We ran HSE06 on the complex formed by a F atom occupying an O lattice site and an Y atom occupying a Hf lattice site in tetragonal hafnium orthosilicate [I41/amd] (charge +1, spin 1/2, about Cs symmetry, nucleus: Si with 4 O at 1.60 to 1.69 Å, 1.69 Å from the atom with the most spin) (remark: the isotropic part lacks core polarization) and found that its ²⁹Si A-tensor principal component of least magnitude is 25.8 MHz, its median-magnitude eigenvalue of A(²⁹Si) is 27.7 MHz and its silicon-29 hyperfine interaction along the principal axis of strongest coupling is 29.8 MHz.
We ran PBEsol on an adsorbed zinc cluster of 4 atoms on single-layer WS2 (lowest-energy isomer identified, without surface reaction) (remark: the same calculation in r2SCAN+rVV10 missed its lab check) and found that its energy gain per atom on clustering of isolated adatoms (positive if clustering is favourable) is 0.35 eV, its E_(N−1) + E1 − EN (adsorbed clusters and isolated adatom) is 0.54 eV, its formation energy per metal atom (reference: bulk metal) is 1.12 eV, its average binding energy per atom of the supported cluster, free-atom reference (positive = bound) is 0.47 eV and its energy required to break up into separate 2- and 2-atom clusters on the surface is 0.90 eV.
We ran HSEsol on the complex formed by a Sn atom occupying a Si lattice site and an interstitial Cu atom in alpha-quartz silicon dioxide [P3221] (most favourable atomic arrangement for each defect charge) (remark: not checked against measurements) and found that its charge-state transition level (2+/+) referenced to the VBM is 1.66 eV, its ∂(ε(+2/+1) − E_VBM)/∂P is 75 meV/GPa and its linear pressure coefficient of E_CBM − ε(+2/+1) is 29 meV/GPa.
We ran PBEsol on the band of the antisymmetric Co-C stretch of CH bonded to two C and Co (one mode per cell) at the reacting site after the step CoCp(CO)2 → Co(C5H5)(CO)* + CO* on pristine Ru(0001) slab (slab model with a cell area of 1.0 nm²) (remark: not checked against measurements; the product may have lower forms) and found that its infrared intensity I⊥ (per cell, field perpendicular to the surface plane) is 0.0 km/mol.
When F_O in amorphous In-Ga-Zn-O (In:Ga:Zn = 1:1:2) (O site originally coordinated by Ga (1.90 Å), two Zn (2.08 and 2.25 Å) and In (2.09 Å)) is calculated with HISS (remark: a learned potential made the glass; not checked against measurements; one site in one model; includes a lasting rearrangement of the glass), the Fermi level, counted upwards from the conduction band minimum, at which the ion takes two electrons and parts into a neutral O vacancy and a distant ion (charge +1) is -0.49 eV.
We ran r2SCAN with HSE06 band edges on C on O's site in ZrSiO4 [I41/amd] (in the growth that favours it most, with chemical potentials relative to the elements of 0 eV for C and -4.36 eV for O) (remark: not checked against measurements) and found that its formation energy in the +3 charge state with the Fermi level at the valence band maximum is -3.24 eV, its formation energy in the +1 charge state with the Fermi level at the valence band maximum is 1.78 eV, its formation energy in the 0 charge state with the Fermi level at the valence band maximum is 4.54 eV, its formation energy in the -1 charge state with the Fermi level at the valence band maximum is 8.00 eV, its formation energy in the -2 charge state with the Fermi level at the valence band maximum is 12.39 eV and its midgap formation energy is 4.54 eV.
We ran r2SCAN+rVV10 on the ligand transfer F* + Ga(CH3)3 → CH3* + GaF(CH3)2, which hands CH3 to a top Zr atom (originally bonded to 6 F) on beta-ZrF4 (-111) (in-plane supercell area: 1.80 nm2) and found that its Bader charge of the reacting Zr atom at the transition state is 2.77 e, its Bader charge of the reacting F atom at the transition state is -0.74 e, its Bader charge of the reacting Ga atom at the transition state is 1.46 e and its Bader charge of the reacting C atom at the transition state is -0.47 e.
When a suspended (10-10)-oriented film, 1.27 nm in thickness, of hexagonal titanium [P63/mmc] (atomic layers: 10, termination: Ti (both surfaces), as-cut outer layer spacing: 0.85 Å) is calculated with RPBE on rescaled r2SCAN geometries (remark: not checked against measurements), the formation energy per atom relative to the parent bulk crystal at 0 K is 0.325 eV per atom and the excess energy normalized by the nominal surface area at 0 K is 1.87 J m⁻².
When Tl-doped InGaZnO4 (R3m, 6.25% of Ga sites, 7.7×10²⁰ cm⁻³) (layered Ga/Zn ordering, periodically repeated neutral impurities, r2SCAN lattice of the pure host crystal, spin-orbit coupling not included) is calculated with r²SCAN (remark: not checked against measurements), the zone-folding-corrected conduction-band group velocity relative to the undoped band's, at the Fermi level that one electron per dopant would give is 0.97, the unfolded conduction-band spectral weight at the Fermi level expected for one electron per dopant is 83 %, the Tl character of the conduction band at the Fermi level corresponding to one electron per dopant is 11 % and the fraction of the conduction band on the replaced host atom prior to doping, at the filling level for one electron per dopant is 1.0 %.
We ran RPBE on r2SCAN geometries on a Ti atom occupying an Al lattice site in tetragonal Ru2Al3 intermetallic [I4/mmm] (lowest of the nonequivalent sites, elemental-reference or zero-vacancy-energy bounds for the rich limits, equilibrium with other compounds disregarded) (remark: not checked against measurements) and found that its solution energy of Ti under Ru-rich conditions, relative to bulk Ti is -1.53 eV and its solution energy of Ti under Al-rich conditions, relative to bulk Ti is -0.40 eV.
When a Re atom occupying a Pb lattice site in galena (lead(II) sulfide) is calculated with HSE06 (remark: this charge state isn't settled), the nearest-neighbour Re–S distance, charge state +2 is 2.44 Å and the Re displacement from the ideal lattice site, charge state +2 is 0.01 Å.
When SiH3CH3* dissociation to SiH2CH3* + H* on the Ni/Si termination of NiSi(111), EtCp-precovered at 1.9 nm⁻² (periodic surface cell of 1.54 square nanometres) is calculated with rev-vdW-DF2 (remark: this method missed its lab check on clean surfaces' barriers; any barrier to entering the layer is left out; no saddle was found on the path), the apparent barrier along the proposed path, referenced to the gas-phase reactant is -0.33 eV.